{"compound": "clean W(110) surface", "system": "As atom (bonded to 3 H, and to W of the surface) of intact adsorbed AsH3, coverage 0.88 per nm²", "method": "r²SCAN ΔSCF on r²SCAN+rVV10 geometries", "remark": "its lab check passed, but had no case like this; its calibration, in a metal, may not carry over; at best metastable, as a reacted form is lower", "As 3d5/2 binding energy (referenced to the Fermi level, calibrated to one measured line) [eV]": 42.43}
{"compound": "P42/nmc-phase Hf₀.₅Zr₀.₅O₂ with 3.12% Ca cation substitution, charge-compensated by vacancies on 1.56% of O sites, plus uncompensated vacancies on another 1.56% of O sites", "system": "stress-free, one quasi-random Zr16Hf15CaO62 cell", "method": "DFT (r2SCAN)", "remark": "the same calculation in r2SCAN+rVV10 missed its lab check; functionals disagree widely", "average low-frequency dielectric constant at constant strain": 74.2, "lowest principal static dielectric constant at constant strain": 20.0, "intermediate principal value of the clamped static dielectric tensor": 72.0, "ε_max^S (static, largest principal value)": 130.7}
{"compound": "O₃* → O₂* + O* on Cp-precovered Rh(211) (1.7 Cp/nm²)", "system": "1.78 nm² cell", "method": "optB88-vdW//rev-vdW-DF2", "remark": "the same calculation in rev-vdW-DF2 missed its lab check on clean surfaces' barriers; an adsorbed state may be short-lived; it may split as it lands; the search may have missed a lower arrangement of the layer; no saddle was found on the path", "top of the proposed energy profile, referenced to the adsorbed reactant [eV]": 0.00}
{"compound": "iridium oxide", "space_group": "P4₂/mnm", "system": "indium diffusion by exchange with a vacancy, on Ir's site, paired with a vacancy of Ir", "method": "DFT (r2SCAN)", "net Bader charge of the In atom in the transition state [e]": 2.05, "transition-state indium magnetic moment [μ_B]": 0, "transition-state relaxation volume [Å^3]": 10.0, "nearest indium-oxygen distance at the transition state [Å]": 2.06}